Simulation summary

Crystal & Case & Theory & Remark & Result \\
\hline
a free-standing (110) film of 8 cation layers cut from tetragonal (P42/nmc) ZrO2 & indexed on a 3.6 × 3.6 × 5.2 Å cell, with 2 H2O taken up on each face per 26 Å² cell & r2SCAN+rVV10 & not checked against measurements & effective coordination number in cation layer 1 (counted from the surface, mean of both faces) 7.6; effective coordination number in cation layer 2 (counted from the surface, mean of both faces) 6.2; effective coordination number in cation layer 3 (counted from the surface, mean of both faces) 6.8; effective coordination number in cation layer 4 (counted from the surface, mean of both faces) 6.7 \\
unsupported (100) nanosheet comprising 6 cationic layers of m-HfO$_2$ (P21/c) & 2 × (O → 2 F) per face per cell, cell area 27 Å² & r2SCAN+rVV10 & not checked against measurements & effective coordination number in cation layer 1 (counted from the surface, mean of both faces) 6.8; effective coordination number in cation layer 2 (counted from the surface, mean of both faces) 6.7; effective coordination number in cation layer 3 (counted from the surface, mean of both faces) 6.7 \\
free-standing (110) slab of tetragonal (P42/nmc) Hf$_{0.5}$Zr$_{0.5}$O$_2$ with 8 cation layers & indices in the a, b, c = 3.6, 3.6, 5.2 Å setting, Hf/Zr alternating plane by plane, adsorbate-free & r2SCAN+rVV10 & not checked against measurements; it may have no barrier to the lower form; only metastable & effective coordination number in cation layer 1 (counted from the surface, mean of both faces) 4.9; effective coordination number in cation layer 2 (counted from the surface, mean of both faces) 6.3; effective coordination number in cation layer 3 (counted from the surface, mean of both faces) 6.5; effective coordination number in cation layer 4 (counted from the surface, mean of both faces) 6.5 \\